DFT results

Formula & System & Theory & Remark & Bond strength (BDE, 0 K) [eV] \\
\hline
gas-phase dissociation Ru(allyl)2(cod) → Ru(allyl)2 + cod & cod: 1,5-cyclooctadiene & PBE0-D3(BJ)//ωB97X-D3(BJ) & not checked against measurements; a ground state's spin is unsure & 2.35 \\
cleavage of the AlCl₃–PH₃ bond in gas-phase AlCl₃(PH₃) & - & ωB97M-V//ωB97X-D3(BJ) & not checked against measurements & 0.73 \\
gas-phase dissociation Ca(allyl)2 → Ca(allyl) + allyl & - & r2SCAN-D4//ωB97X-D3(BJ) & not checked against measurements & 2.43 \\
gas-phase dissociation BMe(NH3) → B(NH3) + CH3 & - & ωB97M-V//ωB97X-D3(BJ) & not checked against measurements & 3.82 \\
gas-phase dissociation GaEt3 → GaEt2 + C2H5 & - & ωB97M-V//ωB97X-D3(BJ) & not checked against measurements & 2.99 \\
the gas-phase dissociation NbOCl3 → NbCl3 + O & - & B2GP-PLYP-D3(BJ)//ωB97X-D3(BJ) & not checked against measurements & 7.76 \\
cleavage of the WO₂–F bond in gas-phase WO₂F & - & PBE0-D3(BJ)//ωB97X-D3(BJ) & not checked against measurements & 6.19 \\
the gas-phase dissociation ScH(NHMe)2 → Sc(NHMe)2 + H & - & ωB97M-V//ωB97X-D3(BJ) & not checked against measurements & 3.24 \\